First-principles data

DFT (PBEsol) run on LaYScAlO6 [I-4] finished: electron effective mass = 0.80 m_e
DFT (PBEsol) run on BaSrF2I2 [P21/m] finished: electron effective mass = 0.35 m_e
DFT (PBEsol) run on NaZnF3 [Pm-3m] finished: electron effective mass = 0.45 m_e
DFT (PBEsol) run on Mg4TeS3 [Pm-3m] finished: electron effective mass = 0.29 m_e
DFT (PBEsol) run on rhombohedral LaAlO3 [R-3c] finished: electron effective mass = 0.79 m_e
DFT (PBE) run on Hf4PtS8Se2 [Cm] finished: electron effective mass = 0.90 m_e
PBE+D4 run on CsRbH2 [R-3m] finished: electron effective mass = 0.47 m_e
GLLB-SC run on BAs [P3m1] finished: electron effective mass = 0.35 m_e
SCAN run on Sn2Si2SO7 [Cm] finished: electron effective mass = 0.33 m_e
DFT-LDA run on Zr2SnGeO8 [Immm] finished: electron effective mass = 0.39 m_e
r2SCAN meta-GGA run on Lu3ScGa2Al2O12 [R3] finished: electron effective mass = 0.46 m_e
DFT (PBEsol) run on Al5P3As2 [R3m] finished: electron effective mass = 0.32 m_e
DFT (PBE) run on Pb3BaHF7 [Amm2] finished: electron effective mass = 0.93 m_e
rev-vdW-DF2 run on WMoTe4 [C2/m] (remark: doubtful) finished: electron effective mass = 0.47 m_e
DFT-LDA run on CdInGaSe4 [I-4] finished: electron effective mass = 0.10 m_e
DFT (PBE) run on Y2GeSiO7 [Cm] finished: electron effective mass = 0.49 m_e
DFT-LDA run on CdSn2Cl6 [P-31m] finished: electron effective mass = 0.37 m_e
DFT (PBE) run on ZnCdGeSiO6 [R3] finished: electron effective mass = 0.25 m_e
DFT-LDA run on La3LuO6 [Cm] finished: electron effective mass = 1.40 m_e
PW91 run on SnSi2Ge3 [Imm2] (remark: doubtful: the gap is so narrow that the bands may be inverted) finished: electron effective mass = 0.27 m_e
DFT-LDA run on InGaSe2 [P-3m1] (remark: doubtful: the gap is so narrow that the bands may be inverted) finished: electron effective mass = 0.05 m_e
DFT (PBE) run on InGa3O6 [R3] finished: electron effective mass = 0.18 m_e
PBEsol+D3(BJ) run on 4H-PbI2, freestanding sheet, 2-layer slab finished: electron effective mass = 0.26 m_e
PBE+D3(BJ) run on Ga2TeSe [P63mc], freestanding sheet, 2-layer slab finished: electron effective mass = 0.14 m_e
mBJ run on BaPbZr2O6 [P4/mmm] finished: electron effective mass = 0.67 m_e
DFT-LDA run on Sb4S3Se3 [P2/m], freestanding sheet, layer count 1 finished: electron effective mass = 0.14 m_e
rev-vdW-DF2 run on InGa3Se4 [Cm], sheet, 1 layer finished: electron effective mass = 0.16 m_e
optB88-vdW run on HfZrSe4 [C2/m] (remark: doubtful) finished: electron effective mass = 0.45 m_e
DFT (PBE) run on CsRbSnBr2Cl4 [I-4m2] finished: electron effective mass = 0.54 m_e
DFT (PBEsol) run on Cs2LiGaH5F [Cm] finished: electron effective mass = 0.44 m_e
DFT (PBE) run on Rb2SnBr5Cl [I4mm] finished: electron effective mass = 0.41 m_e
DFT (PBE) run on In2AlGaS6 [R3] finished: electron effective mass = 0.09 m_e